| compound | space group | system | theory | defect formation energy [eV] |
|---|---|---|---|---|
| HfTiO4 (hafnium titanate) | Pc | neutral hydrogen interstitial, vs. pure elements, 24 atoms/cell | DFT (r2SCAN) | 1.1 |